{"formula": "Hf1 Mo1 Si4", "sg": "#123", "case": "(1 0 1) surface, 12.0 Å thick layer", "xc": "PBEsol", "work function [eV]": 4.81}
{"formula": "Ag1 Cu3", "sg": "#123", "case": "(1 1 0) surface, 5.7 Å thick layer", "xc": "HSE03", "work function [eV]": 4.34}
{"formula": "Sc2SnN", "case": "(11-20) film, about 10 Å thick (on the ordered crystal's own axes), with Lu for the outermost Sc", "xc": "WC", "work function [eV]": 2.56}
{"formula": "Mg2 Y1", "sg": "#141", "case": "(0 0 1) surface, 6.9 Å thick layer", "xc": "mBEEF", "work function [eV]": 2.93}
{"formula": "Au1 Hf1 In1", "sg": "#187", "case": "(11-20) surface, 9.3 Å thick layer", "xc": "HSE06", "work function [eV]": 4.46}
{"formula": "Ni1 Sn3", "sg": "#176", "case": "(0001) surface, 7.9 Å thick layer", "xc": "PBEsol", "work function [eV]": 4.14}
{"formula": "Y4AgIn", "sg": "P4/mmm", "case": "(110) surface, 7.5 Å film", "xc": "HSE06", "work function [eV]": 3.08}
{"formula": "Ni1 Rh1 Si4", "sg": "#166", "case": "(11-20) surface, 5.8 Å thick layer", "xc": "r2SCAN+rVV10", "work function [eV]": 4.94}
{"formula": "Au3 Ge1 Sb1", "sg": "#2", "case": "(0 1 0) surface, 6.2 Å thick layer", "xc": "HSE06", "remark": "doubtful", "work function [eV]": 4.63}
{"formula": "Ag2 Al2 Sr1", "sg": "#129", "case": "(1 1 0) surface, 6.6 Å thick layer", "xc": "HSE06", "work function [eV]": 3.48}
{"formula": "La2PtGa", "sg": "P21/m", "case": "(010) surface, 10.8 Å film", "xc": "r2SCAN", "work function [eV]": 3.07}
{"formula": "Pt2CuAl", "sg": "I4/mmm", "case": "(100) surface, 8.0 Å film", "xc": "PBEsol", "work function [eV]": 5.00}